Simulation summary

Ge2Sn4Se5Te (No. 156)
functional: SevenNet-l3i5 (machine-learned potential)
lowest q = 0 optical phonon frequency ν_opt (minus sign if imaginary): 24.23 cm-1

InAlBSb3 (No. 8)
functional: PBEsol
lowest q = 0 optical phonon frequency ν_opt (minus sign if imaginary): 41.33 cm-1

Ba4PbO5 (No. 79), +3% (001) biaxial strain
functional: PBEsol
lowest q = 0 optical phonon frequency ν_opt (minus sign if imaginary): -98.28 cm-1
mean clamped-ion dielectric constant: 4.967
n_avg (long-wavelength limit, mean over directions): 2.229
optical birefringence (extraordinary minus ordinary): -0.019

YCu2Al3 (No. 191), shear strain of +1.5% between the [0001] and [11-20] directions
functional: MACE-MPA-0 (machine-learned potential)
lowest q = 0 optical phonon frequency ν_opt (minus sign if imaginary): 118.3 cm-1

Ti3SO5 (No. 157)
functional: SevenNet-0+D3(BJ) (machine-learned potential)
lowest q = 0 optical phonon frequency ν_opt (minus sign if imaginary): 72.38 cm-1

ordered Sn0.125Si0.875 (No. 8), (001) plane strained biaxially by +1.6%, remaining dimensions unchanged
functional: r2SCAN
lowest q = 0 optical phonon frequency ν_opt (minus sign if imaginary): 81.73 cm-1

AgNbSe3 (No. 63)
functional: PET-OMat-S (machine-learned potential)
lowest q = 0 optical phonon frequency ν_opt (minus sign if imaginary): 20.20 cm-1

NbWB (No. 63)
functional: PBEsol
lowest q = 0 optical phonon frequency ν_opt (minus sign if imaginary): 148.6 cm-1
total EPC strength λ: 0.262
electron MFP at room temperature: 13.54 nm

Pb2CdSnSe4 (No. 10)
functional: MACE-MPA-0 (machine-learned potential)
lowest q = 0 optical phonon frequency ν_opt (minus sign if imaginary): 30.79 cm-1

V2Co3 (No. 139)
functional: PBEsol
lowest q = 0 optical phonon frequency ν_opt (minus sign if imaginary): 101.4 cm-1

Y6Co4NiPd (No. 139), +2.4% uniaxial strain parallel to [100]
functional: PBEsol
lowest q = 0 optical phonon frequency ν_opt (minus sign if imaginary): 60.22 cm-1

LaPdAgGa2 (No. 119)
functional: PBEsol
lowest q = 0 optical phonon frequency ν_opt (minus sign if imaginary): 52.89 cm-1